interstitial oxygen near the 4H-SiC(11-20)/SiO2 interface, on the a-SiO2 side, 0.0 Å from interface 1, bonds to Si: 3 at charge +2, 2 at charge -2; HSE06 (remark: one site in one model; the defect moves or rebonds away from this site; its depth differs with its charge; this method missed its lab check); isotropic C-13 hyperfine coupling of the atom with the most spin (charge state +1): 65.2 MHz